First-principles data

Compound; Symmetry; System; Theory; Remark; Result
Nb10Ge7 (niobium germanide); P-31m; (10-10) surface plane; r2SCAN; -; γ_surf 2.07 J/m2
ScNi3 intermetallic; P63/mmc; -; r2SCAN; -; enthalpy of formation -0.35 eV/atom
Zr3Hg2C2 (zirconium mercury carbide); R-3m; -; r2SCAN; -; "mass density 9.60 g/cm^3; signed distance to the hull of all other phases (positive above) -21 meV/atom; crystal binding energy relative to isolated atoms 5.49 eV/atom; density of states at the Fermi level 0.34 per eV per atom"
ordered Sn0.5Ge0.5O2; Cmmm; -; HSE06; -; calculated band-gap energy 3.06 eV
Zn15Ti16GeO48; R3; -; r2SCAN; -; enthalpy of formation -2.63 eV/atom
rock-salt BeO(331) slab; -; -; r2SCAN; may be polar; γ_surf 2.06 J/m2
Sr6MgFe2WO14; C2; -; r2SCAN+U; -; volume per atom 12.9 Å^3/atom
KNdTe2; R-3m; (10-17) surface; r2SCAN; -; γ_surf 0.35 J/m2
Zn2PdO3 (zinc palladium oxide); P42/mmc; -; HSE06; -; "calculated minimum direct energy gap 2.44 eV; calculated band gap in the presence of spin-orbit coupling 1.90 eV; mass density 6.51 g/cm^3; signed distance to the hull of all other phases (positive above) 33 meV/atom"
Hf13Mo3N16 (hafnium molybdenum nitride); Pm-3m; -; a learned potential, on a structure that the potential relaxed and DFT didn't; -; "volume after relaxation with a machine-learning interatomic potential instead of DFT 11.28 Å^3/atom; MLIP formation energy (MLIP-relaxed structure, no DFT relaxation) -1.570 eV/atom; ML-potential decomposition energy (negative if stable, structure relaxed by the potential and not by DFT) 85 meV/atom"
Mg2GeTe4(110) slab; I-4; -; r2SCAN+rVV10; -; γ_surf 0.56 J/m2
alpha-NiAs2; -; -; r2SCAN; -; enthalpy of formation -0.28 eV/atom
Ni4FeO5 (nickel iron oxide); I4/m; -; r2SCAN+U; -; energetic preference for ferromagnetism over the lowest-lying alternative ordering -103 meV per magnetic atom
AlSb2 (aluminum antimonide); Cmc21; -; r2SCAN+rVV10; -; volume per atom 31.8 Å^3/atom
Pt3CuAg2; P-3m1; -; r2SCAN+rVV10; -; net spin moment 0.00 Bohr magnetons per atom
CsBO2; R-3c; -; HSE06; -; calculated minimum direct energy gap 5.62 eV